crystal  symmetry  functional  remark  bulk over shear modulus  longitudinal sound speed [km/s]  transverse sound speed [km/s]  mean sound speed [km/s]  Debye temperature [K]  minimum lattice thermal conductivity [W/(m K)]
LaMgPtAl  Cmc2_1  DFT (r2SCAN)  metallic, and in good metals electrons carry most of the heat  2.06  4.14  2.25  2.51  267  0.61